First-principles data

Crystal; Case; Theory; Remark; Result
amorphous In-Zn mixed oxide with a molar In-to-Zn ratio of 2:1; In atom (bonded to 5 O at 2.12 to 2.23 Å), defect-free, melt-quenched sample 6; LAK on r²SCAN geometries; "such values missed their lab check, which had only other elements; a learned potential made the glass"; ¹¹⁵In quadrupolar coupling constant C_Q 118 MHz
amorphous In-Zn mixed oxide with a molar In-to-Zn ratio of 5:1; "In atom (bonded to 4 O and 1 H; to 5 O without the defect; 2.27 Å from the defect) at an O vacancy holding one H (charge +1; as H on metal; the missing O was bonded to 2 In and 2 Zn; nearest metals Zn at 1.9 Å, In at 2.2 Å, In at 2.3 Å, Zn at 2.7 Å and In at 3.8 Å)"; DFT-r2SCAN; "such values missed their lab check, which had only other elements; a learned potential made the glass"; "¹¹⁵In quadrupolar coupling constant C_Q 147 MHz; EFG asymmetry parameter η 0.76"